## CaPtP in Pmc21, r2SCAN structure, axes a < c < b
r2SCAN + Boltzmann transport with a constant mean free path results
remark: this method missed its lab check; its Fermi surface is small, so slight doping could change this greatly; it has a gap, or nearly one, in some functional, so may be no metal; a component's sign depends on the scattering that is assumed; the bands' parts of the mean Hall coefficient nearly cancel, so unequal scattering could change even its sign; so anisotropic that a polycrystal's value can lie far from the mean
ordinary Hall coefficient R0 at 295 K in a weak field parallel to a (negative for electron-like carriers): 299 ×10⁻¹⁰ m³/C
ordinary low-field Hall coefficient RH for B ∥ b at 295 K (negative for electrons): 179 ×10⁻¹⁰ m³/C
normal Hall coefficient at 295 K in a weak magnetic field parallel to c (negative for n-type conduction): -144 ×10⁻¹⁰ m³/C
ordinary RH at 295 K (low-field limit, directional average, negative if electron-like): 112 ×10⁻¹⁰ m³/C

## amorphous 1:2:1 indium-gallium-zinc oxide, Ga atom (bonded to 5 O at 1.84 to 2.06 Å), defect-free, quenched sample 2
LAK on r2SCAN geometries results
remark: such values missed their lab check; a learned potential made the glass; the sign means little, as η is near 1
⁷¹Ga quadrupole coupling C_Q (eQV_zz/h): -13.2 MHz

## [Zr(NH3)(OH)4(H2O)]⁰(aq), octahedral, singlet
B3LYP-D4/C-PCM with 12 explicit outer waters results
average bond distance between zirconium and ammine nitrogen: 2.413 angstrom
average zirconium–hydroxide bond distance: 2.050 angstrom
mean bond length ⟨Zr–Ow⟩: 2.302 angstrom
nHB donated to outer-shell waters: 6
number of H-bonds accepted by the solute from the outer waters: 5

## gas-phase reaction between AlF3 and SiH2 yielding the insertion product Al(SiH2F)F2
ωB97M-V//ωB97X-D3(BJ) results
remark: this method missed its lab check on activation energies
enthalpy of the singlet transition state for step 2 of 2 relative to the separated reactants at 298 K: -130.7 kJ/mol

## otherwise bare InP(110), reaction C2H5* → H* + C2H4(g) (β-hydride elimination; the group's β H atom goes to a surface P atom that is bonded to its site) at two bonded surface atoms (In-C2H5 and bare P), 1.47 nm² cell
transition-state theory on rev-vdW-DF2//r2SCAN+rVV10 results
remark: not checked against measurements; the reference surface relaxed to a lower form
log k (base 10, s⁻¹), 400 °C: 5.9
log k (base 10, s⁻¹), 550 °C: 7.1
log k (base 10, s⁻¹), 700 °C: 8.0

## paired Sc_Ga and O_N substituents at the 180° DW on (21-30) in wz-GaN, an IDB* with a kink every 2½ cells, whose step moves those kinks, charge +1, defect at (0.333, 0.667, 0) and (0.333, 0.667, -0.5) of the non-polar parent's cell, one defect per 87 Å² of wall
LDA on r2SCAN+rVV10 geometries results
remark: not checked against measurements
barrier to domain-wall motion in the defect-free reference, same wall area: 1.146 eV

## step SiI(ad) + H(ad) → HI(ad) + Si(ad) on the Ni termination of δ-Ni2Si(100) in the b < a < c cell setting
r2SCAN+rVV10//rev-vdW-DF2 results
remark: the same calculation in rev-vdW-DF2 missed its lab check; a bond is so stretched that an adsorbate may be little more than its pieces; a lower path, on which other bonds change too, may exist
activation energy relative to the separately adsorbed reactants: 1.40 eV

## bare non-crystalline InGaZnO4, Zn atom (in CH3Zn; bonded to C, and to 2 O of the surface) of reacted ZnMe2 (split into CH3Zn (on O) and CH3 (on In)), coverage 0.86 per nm²
HSE06 ΔSCF on r2SCAN+rVV10 geometries results
remark: its lab check passed, but had no case like this; one small patch, and a learned potential made the glass; other products may be lower
XPS chemical shift of Zn 2p3/2 from the substrate component: 0.08 eV

## gaseous SnCl3(NC4H8), name: trichloro(pyrrolidino)tin
binary-encounter-Bethe (BEB) theory on Hartree-Fock orbitals with an ωB97M-V threshold results
remark: not checked against measurements
Maxwellian electron-impact ionization rate coefficient at Te = 2 eV: 4.1e-16 m³/s
Maxwellian electron-impact ionization rate coefficient at Te = 3 eV: 3.7e-15 m³/s
Maxwellian electron-impact ionization rate coefficient at Te = 5 eV: 2.7e-14 m³/s
Maxwellian electron-impact ionization rate coefficient at Te = 10 eV: 1.5e-13 m³/s

## amorphous 1:1:2 indium-gallium-zinc oxide, O atom (bonded to 1 In and 3 Zn; 3.42 Å from the defect) at an O vacancy holding one H (charge +1; as H on metal; the missing O was bonded to 1 In, 1 Ga and 2 Zn; nearest metals In at 2.0 Å, Zn at 2.3 Å, Zn at 2.4 Å, Ga at 2.7 Å and Zn at 3.5 Å)
DFT-r2SCAN results
remark: not checked against measurements; a learned potential made the glass; includes a lasting rearrangement of the glass; without the cell's charged background, about 0.2 eV higher per unit of positive charge; with the core hole its sign may differ
O 1s XPS binding energy shift (initial-state approximation) referenced to the mean of all O sites in the defect-free film: 0.16 eV
O 1s binding energy shift in the initial-state approximation, relative to the same atom without the defect: 0.01 eV

## ceria (CeO2), F in an interstitial position
r2SCAN with HSE06 band edges results
remark: r2SCAN misplaces the host's 4f levels; a lower state may be missing; the guest may have taken a host atom's site; a charge may not be stable; the host's gap may be too narrow; the carriers probably lie mostly on the host's atoms
(3+/+) defect level above the top of the valence band: 0.93 eV
(3+/+) defect level below the bottom of the conduction band: 2.70 eV
(+/-) defect level above the top of the valence band: 1.42 eV
(+/-) defect level below the bottom of the conduction band: 2.21 eV

## stepped silicon (001)-(2×1) surface, rebonded SB edge structure, all other surface sites capped by H, reaction SnCl4(g) → SnCl3* + Cl* (dissociative adsorption) at two neighbouring rebonded atoms at a step's foot (bare Si and bare Si), 4.73 nm² cell
HSE06-D3(BJ)//r2SCAN+rVV10 results
remark: not checked against measurements
energy of reaction, from isolated reactants to product: -3.74 eV

## HfZrO4 in P21, Sb on Zr's site, an ordered alloy
DD-RSH-CAM results
remark: this method missed its lab check
upper limit of the stable charge-state range: 1 e
lowest stable charge state: -1 e

## amorphous 2:1:2 indium-gallium-zinc oxide, O atom (bonded to 1 In, 1 Ga and 1 Zn; 3.25 Å from the defect) at interstitial H (charge +1; as a hydroxyl; nearest metals In at 2.6 Å, Zn at 2.7 Å, In at 2.7 Å, In at 2.7 Å and In at 2.8 Å)
HSE06 on r2SCAN geometries results
remark: such values missed their lab check; a learned potential made the glass
¹⁷O quadrupole coupling C_Q (eQV_zz/h): -3.46 MHz

## asymmetric Σ3 (11-1)/(-1-15) tilt boundary about [1-10] in face-centred cubic rhodium
DFT-PBEsol results
remark: the same calculation in r2SCAN missed its lab check
σGB (grain boundary energy): 1.400 J/m²

## amorphous HfO2 with 6.7 OH per nm², isopropoxodimethylaluminium adsorbed, 1.19 nm² cell
HSE06-D3(BJ)//r2SCAN+rVV10 results
remark: not checked against measurements; includes a rearrangement of the surface; one patch of a glass that a learned potential made
molecular ΔE_ads (negative for binding): -2.84 eV

## gas-phase reaction SiCl3OCH3 → SiHCl3 + HCHO
transition-state theory on CCSD(T)//PBE0-D3(BJ) with Lindemann falloff results
remark: the same calculation in ωB97M-V missed its lab check on main-group rates
log10(k_uni/s⁻¹) at 300 °C, 100 Pa N2 buffer gas: -18.9

## gas-phase reaction ZrCl3(NEtMe) → ZrHCl3 + MeN=CHMe
ωB97M-V//PBE0-D3(BJ) results
remark: not checked against measurements; the saddle lies below the separated products
one-step enthalpic barrier at 298 K: 165.5 kJ/mol
one-step activation free energy at 298 K and 1 bar: 169 kJ/mol
one-step activation free energy at 500 K and 1 bar: 170 kJ/mol
one-step activation free energy at 700 K and 1 bar: 171 kJ/mol

## unsupported orthorhombic TiO2(100) film (α-PbO2 type, Pbcn, 8 cation layers), indexed on a 4.5 × 5.5 × 4.9 Å cell, bare
one-shot HSE06 on r2SCAN+rVV10 orbitals and geometries results
remark: not checked against measurements; one-shot gaps come out too wide in this compound; the k-mesh can miss a band edge
Eea averaged over the two sides: 4.22 eV
calculated electronic band gap (counting any surface states): 4.62 eV

## aqueous cleavage of the Si-O bond of Si(CH(CH3)2)(OH)2-OSiH3 (a cluster model of a low-k film or a silane's monolayer) by HF2⁻, 3 further explicit waters, etchant at 1 mol/L, associative path
LC-ωPBE-D3(BJ)/SMD//B3LYP-D4 results
remark: this method missed its lab check
largest free energy barrier at 25 °C measured from the reactants or any preceding minimum: 72.4 kJ/mol
log10 of the Eyring rate constant per bond (s⁻¹) at 25 °C and 1 M etchant: 0.1

## vapor-phase elimination of atomic Cl from FeCl(CO) to give Fe(CO)
PBE0-D3(BJ)//ωB97X-D3(BJ) results
remark: not checked against measurements; a ground state's spin is unsure
BDE at 0 K: 4.82 eV

## regular O site near the interface between amorphous InGaZn4O7 and amorphous Al2O3 on top of it, 1.3 Å into the amorphous Al2O3 from interface 2, total charge +1, reaction: O-H → H on another O, sought towards the channel's middle
DFT-r2SCAN results
remark: one path at one site in one model; the reactants have a lower arrangement; the products have a lower arrangement; only H's modes are counted; not checked against measurements
zero-point energy of the transition state minus that of the reactant state, with hydrogen: -0.145 eV
forward-barrier shift from zero-point motion with deuterium: -0.103 eV
zero-point contribution to the barrier of the back reaction with hydrogen: -0.140 eV
ZPE(transition state) − ZPE(final state) for deuterium: -0.099 eV
zero-point energy contribution to ΔE of reaction, with hydrogen: -0.005 eV
zero-point vibrational energy (ZPVE) correction to the energy of reaction, deuterium case: -0.004 eV

## calcium- and hafnium-codoped wurtzite AlN, with 16.7% and 16.7% of cation sites occupied, respectively, (0001) film at 0% biaxial strain, one quasi-random Al32Ca8Hf8N48 cell
DFT-PBEsol results
remark: not checked against measurements
stiffened longitudinal acoustic velocity along c: 7.07 km s⁻¹

## oxygen vacancy in amorphous In–Ga–O (In:Ga = 1:2), mean over 9 sites with 1 In + 2 Ga around the O site, Fermi level at the conduction band minimum, against ½O2
DFT-HSE06 results
remark: a learned potential made the glass; not checked against measurements; some of its traps are shallow in r2SCAN, and may ionise in a larger cell
formation energy in charge state 0: 3.67 eV